When monoclinic YScIn₂Al₈N₁₂ (space group #8) is calculated with PET-OMat-S (machine-learned potential), the bulk modulus B0 is 165 GPa.
We ran PET-OMat-S (machine-learned potential) on triclinic GaBAl₆P₈ (space group #1) and found that its bulk modulus B0 is 86 GPa.
We ran MACE-MPA-0 (machine-learned potential) on monoclinic CoPd₂Ni₅Si₈ (space group #6) and found that its bulk modulus B0 is 160 GPa.
We ran MACE-MPA-0 (machine-learned potential) on HfTaSi (space group Fmmm) and found that its bulk modulus B0 is 179 GPa.